PBEsol predicts that the (111) surface of Ni₃Si (space group Pm3̄m) (6.0 Å thin film) has a surface energy of 2.2 J/m2. PBE+D3(BJ) gives a sheet of In6Se5S (space group Cm) (1 layer) (remark: doubtful) a hole mass (harmonic mean over directions) of 4.202 m_e. PBEsol predicts that the (100) surface of Cu₂NiCo (space group I4̄m2) (5.3 Å thin film) has a net magnetic moment of 0.6 μB/atom. AM05 gives the point defect N_O (site 2 of 3) in Zr₂LaNaO₆ (space group Imm2) (site fraction 1/18) (remark: doubtful: it includes the strain energy of another functional's geometry) a substitution energy of 5.2 eV.